Calculated properties

Crystal & Space group & Case & Functional & Remark & Result \\
\hline
AuAl2 & No. 225 & isolated [110] nanowire with a diameter of 0.77 nm, made, 11-atom Al7Au4 repeat unit, axial transport at 300 K & RPBE on rescaled r2SCAN geometries & not checked against measurements & ballistic conductance 4.71 G₀; ballistic conductance normalised to cross-sectional area 0.758 ×10¹⁵ S/m²; ballistic conductance per unit area normalised by its bulk value 1.09; relative conductivity σ/σ_bulk (constant-τ approximation, same τ for both) 1.02 \\
NbOI2-type monolayer of TaOBrI (Br above, I below) & - & nonpolar reference, at the polar phase's lattice & DFT (PBEsol) & not checked against measurements; it has no polar well & E_rel (reference: polar structure) 0.0 meV per 8-atom cell \\
wurtzite Al0.67Sc0.33N(0001) film sandwiched between two Pt(111) electrodes under short-circuit boundary conditions & - & 8 cation planes thick, ordered alloy with zigzag chains of the rarer cation, fcc Pt strained to fit the film, abrupt single-domain model, polarized from bottom to top, with one added N atom in the layer of cation plane 6 from the bottom, one per 55 Å², neutral cell & RPBE on r2SCAN+rVV10 geometries & not checked against measurements & nitrogen insertion energy referenced to N2 at 0 K, uncorrected 3.48 eV \\
amorphous InGaZnO4 with an areal OH density of 6.9 groups/nm² & - & reaction O-H* + O-SiH2I* → (O)2SiH2* + HI (later ligand exchange; following O-H* + SiH2I2 → O-SiH2I* + HI; the grafted Si is bonded to one O of the surface), 1.16 nm² surface cell & ωB97M-V//r2SCAN+rVV10 & r2SCAN+rVV10 missed its lab check on barriers; one patch of a glass that a learned potential made; the forward barrier counts from a state in which a bond has already changed; the saddle may be that of another motion & forward barrier from an intermediate state 0.55 eV; reverse activation energy from an intermediate 1.10 eV; Ea,overall incl. desorption (largest energy increase from any state to a later one) 0.95 eV \\
3C-GaP & - & antisite gallium on the phosphorus sublattice (Ga_P), charge-state-specific ground-state geometry & DFT (r2SCAN) & not checked against measurements & relaxation volume at charge -1, Fermi level at the top of the valence band 7.5 Å^3; relaxation volume ΔV_rel of the -1 charge state, Fermi energy at the conduction band edge 10.6 Å^3; slope of defect formation energy vs. (001) biaxial tensile strain, charge state -1, Fermi level at VBM -47 meV/%; lowest slope of formation energy vs. tensile strain among defect orientations, uniaxial stress along [110], charge -1, Fermi level at the valence band maximum -45 meV/%; maximum strain derivative of the defect formation energy over orientations, uniaxial tension along [110], charge state -1, Fermi level at the VBM -1 meV/% \\
TaC & Fm-3m & interstitial Cr & DFT (r2SCAN) & - & Cr Bader charge 0.74 e; Cr magnetic moment 0.85 μB; defect relaxation volume 18.5 Å^3; shortest chromium-carbon distance 1.92 Å; shortest chromium-tantalum distance 2.32 Å \\
defect complex of an oxygen vacancy and an added nitrogen atom near the a-Hf0.5Zr0.5O2/a-SiO2 heterointerface & - & 1.2 Å deep in a-Hf0.5Zr0.5O2, measured from interface 1 & hybrid DFT (HSE06) & one site in one model; the defect moves or rebonds away from this site; its depth differs with its charge; this method missed its lab check & isotropic N-14 hyperfine coupling constant of the atom with the largest spin density, charge state +2 22.0 MHz \\
monoclinic ZrO2 & P21/c & C on O's site next to Ti on Zr's site, charge +1, spin 1/2, on the O site with 3 Zr at a mean 2.09 Å, about C1 symmetry, nucleus: Zr with 6 O at 2.04 to 2.28 Å and 1 C at 2.69 Å, 2.69 Å from the atom with the most spin & hybrid DFT (HSE06) & not checked against measurements; this charge is never the stable one & CQ(⁹¹Zr) -52.1 MHz; asymmetry parameter of the electric-field-gradient (EFG) tensor 0.43 \\
bare CoSi2(111), ending in a Si-Co-Si trilayer & - & surface Si atom (bonded to 3 Co and 2 Si, and to Cl of the adsorbate; 0.1 Å below the adsorbate-free surface's top heavy atom; one of 2 alike) beside intact adsorbed WOCl4, coverage 0.91 per nm² & PBEsol ΔSCF on r2SCAN+rVV10 geometries & its lab check passed, but had no case like this; partly dissociated, with a bond stretched by over 18%; at best metastable, as a reacted form is lower & Si 2p3/2 binding energy (referenced to the Fermi level, calibrated to one measured line) 99.56 eV; Si 2p3/2 relative binding energy (substrate line set to zero) -0.01 eV \\
Zn2SnO4 (P4122) with W on 6.25% of the Zn sites (1.5×10²¹ cm⁻³) & - & periodic array of neutral dopants, site beside 6 O, at the undoped r2SCAN lattice, site symmetry 2, no spin-orbit coupling & DFT (r2SCAN) & the same calculation in HSE06 missed its lab check & Fermi energy measured from the top of the valence band 3.426 eV; energy upshift ΔE of the fundamental absorption edge 1.404 eV; electron optical mass 0.492 m0; Drude plasma frequency 2.08 eV \\
Si(100)-(2×1), with one F on each dimer atom & - & etch step Cl2(g) → Cl (on a further Si and a further Si) + Cl (on the site's own Si), with the surface's Si-Si parted (the first reaction of Cl2 near the Si-Si back bond of (*Si)2SiF2; once the site has reacted with 1 F2), 1.18 nm² cell & transition-state theory on rev-vdW-DF2//r2SCAN+rVV10 & r2SCAN+rVV10 missed its lab check on barriers; a lower path may exist; another bond may react more easily & log10(r/s⁻¹) for barrier crossing per vacant site from the gas at 1 Torr and 25 °C 0.1; log10(r/s⁻¹) for barrier crossing per vacant site from the gas at 1 Torr and 250 °C 0.9; log10(r/s⁻¹) for barrier crossing per vacant site from the gas at 1 Torr and 600 °C 1.5; base-10 logarithm of the first-order rate constant in s⁻¹ for reaction of the adsorbed reactant at 25 °C 7.2; base-10 logarithm of the first-order rate constant in s⁻¹ for reaction of the adsorbed reactant at 250 °C 9.0 \\
A-La2O3 & - & iron-for-lanthanum substitution (Fe_La), charge 0, spin 5/2, about C3v symmetry, nucleus: O with 5 La at 2.41 to 2.82 Å, 3.53 Å from the atom with the most spin, mean of 3 alike & r2SCAN on HSE06 geometries & - & eQV_zz/h at the ¹⁷O nucleus 1.26 MHz; Voronoi spin population of the atom 0.003 electrons \\
reaction SiH4* → SiH3* + H* on Si-terminated IrSi(011) (axes b < a < c) precovered with 2.5 CH2CHCH2 per nm² & - & surface cell area 1.57 nm² & rev-vdW-DF2 & not checked against measurements & ΔEr (each adsorbed species calculated separately) -1.98 eV \\
amorphous phase of In-Ga-Zn-O with 1:3:2 cation stoichiometry & - & Ga atom (bonded to 4 O; 3.16 Å from the defect) at an O vacancy with one H 3.9 Å away (charge -1; as H on metal; the missing O was bonded to 1 Ga and 3 Zn; the metals nearest to the vacant site are Ga at 1.6 Å, Zn at 1.6 Å, Ga at 2.0 Å, Ga at 3.2 Å and Ga at 3.3 Å) & DFT (r2SCAN) & not checked against measurements; a learned potential made the glass; it may ionize in a larger cell; metals trap two of the electrons, and in HSE06 such forms are almost never as stable as charge +1; without the cell's charged background, about 0.2 eV higher per unit of positive charge; with the core hole its sign may differ & initial-state Ga 1s core-level binding energy shift relative to the Ga average in the defect-free film -0.03 eV; initial-state Ga 1s core-level binding energy shift relative to the same atom in the defect-free structure -0.09 eV \\
gallium zinc oxide (amorphous, 1 Ga per 5 Zn) & - & Zn atom (bonded to 4 O at 1.94 to 2.01 Å) (the higher in coupling of 2 such), defect-free, melt-quenched sample 5 & r2SCAN with semicore states & such values missed their lab check; a learned potential made the glass & ⁶⁷Zn quadrupole coupling C_Q (eQV_zz/h) 17.0 MHz \\
Pd2Si & No. 189 & isolated [2-1-10] nanowire with a diameter of 0.96 nm, made, 33-atom Pd22Si11 repeat unit, axial transport at 300 K & PBEsol + non-self-consistent spin-orbit coupling on rescaled r2SCAN geometries & not checked against measurements; partly reconstructed from the ideal cut & ballistic Landauer conductance at μ − EF = -0.2 eV 1.12 G₀; ballistic Landauer conductance at μ − EF = -0.1 eV 2.39 G₀; ballistic Landauer conductance at μ − EF = +0.1 eV 1.69 G₀; ballistic Landauer conductance at μ − EF = +0.2 eV 1.81 G₀ \\